GaV3O9 in C2/m
functional: a learned potential, harmonic, on a structure that the potential relaxed and DFT didn't
lowest optical phonon at Γ (negative if imaginary) by a learned potential: 61 cm⁻¹
highest phonon at Γ without the LO shift by a learned potential: 1065 cm⁻¹
lowest phonon among the waves that double the cell (negative if imaginary) by a learned potential: 32 cm⁻¹
most imaginary phonon (negative, or 0 if there is none) by a learned potential: 0 cm⁻¹
top of the phonon spectrum by a learned potential: 1065 cm⁻¹
mean phonon frequency by a learned potential: 414 cm⁻¹

Mg5Cd6 in Cmmm, (101) surface
functional: r2SCAN
surface energy: 0.60 J/m2

orthorhombic copper zinc silicon selenide
functional: HSE06+D3
net magnetic moment: 0.00 μB/atom

HgIn4As4Se in R3m, temperature: 300, grain: 20, mass of: Hg, mass: 114.8
functional: Boltzmann equation in r2SCAN+rVV10, with Hg's mass set to 114.8
mean width of the phonons, as a share of their frequency, at 300 K by the Boltzmann equation in r2SCAN, with one element's mass changed: 2.87 %
share of the lattice thermal conductivity that is tunnelling between modes at 300 K by the Boltzmann equation in r2SCAN, with one element's mass changed: 4.02 %
share of the heat-carrying phonons' scattering that is by four-phonon collisions at 300 K by the Boltzmann equation in r2SCAN, with one element's mass changed: 34.1 %
free path beyond which half of the heat is carried at 300 K by the Boltzmann equation in r2SCAN, with one element's mass changed: 26.5 nm

CaYCu3 in Cmcm, (010) surface
functional: r2SCAN
work function: 2.76 eV

LiSrAs(100) in Pnma
functional: r2SCAN
surface energy: 0.79 J/m2

Cu2CdSiS4 in Pmn21
functional: Boltzmann equation in r2SCAN
share of the lattice thermal conductivity that is tunnelling between modes at 300 K by the Boltzmann equation in r2SCAN: 3.00 %
ratio of the best direction's lattice thermal conductivity to the worst's at 300 K by the Boltzmann equation in r2SCAN: 1.29
lattice thermal conductivity in its worst direction at 300 K by the Boltzmann equation in r2SCAN: 3.36 W/(m K)
mean width of the phonons, as a share of their frequency, at 300 K by the Boltzmann equation in r2SCAN: 3.00 %
mean lattice thermal conductivity in r2SCAN at 300 K: 4.01 W/(m K)

Na2CuFeO4 in P2/m
functional: r2SCAN+U
bulk modulus: 96 GPa

HfMoO4 in Cmmm
functional: r2SCAN0
calculated least direct gap: 2.55 eV
density: 7.87 g/cm³
energy above competing phases: 47 meV/atom

Er4Sb3 in I-43d
functional: r2SCAN+rVV10
density: 9.27 g/cm³
energy above competing phases: 47 meV/atom
states at Fermi level: 0.87 per eV per atom

La11V4O26 in P-1
functional: r2SCAN
volume: 16.0 Å³/atom

LaAgOTe in P4/nmm, temperature: 900, bands: hse06, carriers: holes, doping: 19
functional: AMSET without the carriers' screening of phonons (r2SCAN's bands fitted to HSE06's, without spin-orbit coupling)
mobility of holes at 900 K by AMSET: 6 cm²/(V s)
mobility of holes at 900 K by AMSET along the second-best axis: 8 cm²/(V s)
share of polar phonons in the pure crystal's scattering of holes at 900 K: 97 %
rate at which polar phonons scatter holes in the pure crystal at 900 K: 448.5 per ps
mobility with 10¹⁹ holes per cm³ at 900 K by AMSET: 6 cm²/(V s)
conductivity with 10¹⁹ holes per cm³ at 900 K by AMSET: 9 S/cm